Simulation summary

Q: What does r2SCAN give for the intermetallic Cu₃Be₈Al (10-11) surface in R3m, rhombohedral?
A: The specific surface energy is 2.06 J/m².